First-principles data

compound, symmetry, case, theory, remark, energy of formation [eV]
Ga2AlB3As6, Cm, "neutral B interstitial, 48-atom cell, from the pure elements", optPBE-vdW, doubtful: it includes the strain energy of another functional's geometry, 3.00